DFT results

According to r2SCAN+rVV10, β-Si3N4(0001) with 6.0 F and 6.0 NH per nm² (remark: this level lies at the slab's back; a thin slab's edges, which may be those of its other face) has an EC relative to E_vac of -1.60 eV.